Computed values

With DFT-r2SCAN, we obtain for a neutral Ca interstitial in PtRhCa₆ (Amm2) (24-atom host supercell) a largest displacement of a host atom of 0.845 Å.
Calculations on a neutral N interstitial in Ir₂MnMo (P4/mmm) (32-atom host supercell) with DFT-PBEsol yield a largest displacement of a host atom of 0.166 Å.
With DFT-r2SCAN, we obtain for a neutral S interstitial in ordered InTe₀.₄Se₀.₂S₀.₄ (C2/m) (30-atom host supercell) a largest displacement of a host atom of 0.742 Å.
Calculations on a neutral K interstitial in KLuW2O8 (C2/c) (24-atom cell) with DFT-r2SCAN yield a largest displacement of a host atom of 0.579 Å.
Calculations on a neutral Se interstitial in La₂SeF₂Cl₂ (R-3m) (28-atom host supercell) with r2SCAN+D3(BJ) yield a largest displacement of a host atom of 1.091 Å.
Calculations on a neutral Ge vacancy (site 1 of 3) in Ge7C (R3m) (under -1.6% of biaxial strain in the (111) plane, 32-atom cell) with DFT-PBEsol yield a largest displacement of a host atom of 0.526 Å.
With DFT-r2SCAN, we obtain for a neutral Al vacancy in Al₂Mo₅Ti (R-3m) (32-atom host supercell) a largest displacement of a host atom of 0.729 Å.
Calculations on a neutral C interstitial in Ga₅AgCa₂ (P2₁/m) (32-atom host supercell) with DFT-PBEsol yield a largest displacement of a host atom of 0.588 Å.
Calculations on a neutral Si vacancy (site 2 of 3) in Si7C (I-42m) (32-atom cell) with DFT-r2SCAN (remark: doubtful) yield a largest displacement of a host atom of 0.465 Å.
Calculations on a neutral H interstitial in ordered Sr₀.₈Ca₀.₂S (I4/mmm) (30-atom host supercell) with DFT-r2SCAN yield a largest displacement of a host atom of 0.057 Å.
With r2SCAN+rVV10, we obtain for a neutral Ta interstitial in Mo₃TaS₇Te (P3m1) (36-atom host supercell) a largest displacement of a host atom of 0.160 Å.
Calculations on a neutral C interstitial in GaRh₅Y₆ (C2/m) (24-atom host supercell) with DFT-r2SCAN yield a largest displacement of a host atom of 0.381 Å.
Calculations on a neutral H interstitial in ordered IrGa₀.₇₅Al₀.₂₅ (P4/mmm) (32-atom host supercell) with DFT-r2SCAN yield a largest displacement of a host atom of 0.150 Å.
With DFT-HSE06, we obtain for a neutral F interstitial in HfSnGe₂O₇ (C2) (33-atom host supercell) a largest displacement of a host atom of 0.669 Å.
Calculations on a neutral Bi interstitial in NaGeBiTe₃ (P3m1) (24-atom host supercell) with DFT-r2SCAN yield a largest displacement of a host atom of 2.295 Å.
Calculations on a neutral Ti interstitial in CuAlTiS4 (Imma) (28-atom cell) with DFT-r2SCAN yield a largest displacement of a host atom of 0.312 Å.
Calculations on a neutral In vacancy in Bi₂In₂Sr₂As (C2/m) (28-atom host supercell) with DFT-r2SCAN yield a largest displacement of a host atom of 0.150 Å.
Calculations on a neutral Sc antisite on the Ru site in NiRu₂Sc₃ (P4/mmm) (24-atom host supercell) with DFT-r2SCAN yield a largest displacement of a host atom of 0.123 Å.
Calculations on a neutral H interstitial in Ge₇Si₄C (Cm) (36-atom host supercell) with DFT-r2SCAN yield a largest displacement of a host atom of 0.541 Å.
Calculations on a neutral Sc antisite on the Zr site in Bi₂FeZr₃Sc₃ (P-62m) (27-atom host supercell) with DFT-r2SCAN (remark: doubtful: the cells may differ in a second way, such as a distortion that only some of them made, so their differences needn't come from the stated change) yield a largest displacement of a host atom of 0.302 Å.
Calculations on a neutral Ag interstitial in BaAgAuSnSe4 (C2) (32-atom cell) with DFT-r2SCAN yield a largest displacement of a host atom of 0.312 Å.
With DFT-r2SCAN, we obtain for a neutral O vacancy (next to 2 Ir) in Ir₂Lu₂O₇ pyrochlore (44-atom host supercell) a largest displacement of a host atom of 0.294 Å.
With DFT-HSE06, we obtain for a neutral S interstitial in Zn₅CdS₅Se (Cm) (36-atom host supercell) a largest displacement of a host atom of 1.074 Å.
Calculations on a neutral Al interstitial in AlIn₂Sb₃ (Pmmn) (24-atom host supercell) with DFT-PBEsol yield a largest displacement of a host atom of 0.632 Å.
Calculations on a neutral O interstitial in Cr₂MnSe₄ (Fd-3m) (28-atom host supercell) with DFT-r2SCAN yield a largest displacement of a host atom of 0.807 Å.
Calculations on a neutral Te vacancy (site 1 of 3) in Sr₂GeTe₄ (Ama2) (28-atom host supercell) with DFT-HSE06 yield a largest displacement of a host atom of 0.508 Å.
Calculations on a neutral O interstitial in ZnRu₂Cr (P4/mmm) (32-atom host supercell) with DFT-r2SCAN yield a largest displacement of a host atom of 0.304 Å.
Calculations on a neutral Si interstitial in PtIrCaSi₂ (P4/nmm) (30-atom host supercell) with DFT-r2SCAN yield a largest displacement of a host atom of 0.515 Å.
With DFT-HSE06, we obtain for a neutral O vacancy (site 1 of 3) in InAgSe₂O₈ (C2/m) (36-atom host supercell) a largest displacement of a host atom of 0.619 Å.
Calculations on a neutral H interstitial in Al₄NiPtRu₂ (R-3m) (32-atom host supercell) with DFT-r2SCAN yield a largest displacement of a host atom of 0.162 Å.
With DFT-PBEsol, we obtain for a neutral Sn vacancy (next to 4 Si) in Sn₂Ge₂Si₃ (P1) (28-atom host supercell) a largest displacement of a host atom of 2.354 Å.
With DFT-PBEsol, we obtain for a neutral B interstitial in Nb2FeB2 (P4/mbm) (30-atom cell) a largest displacement of a host atom of 0.214 Å.